orthorhombic WB$_6$O$_{12}$ [Pnnm]
functional: HSE06
theoretical smallest direct gap: 4.71 eV
theoretical fundamental gap including spin–orbit effects: 4.59 eV
volumetric mass density: 3.74 g/cm^3
energy relative to competing phases: 131 meV per atom

CaHfF6 [Fm-3m]
functional: HSE06
theoretical smallest direct gap: 9.53 eV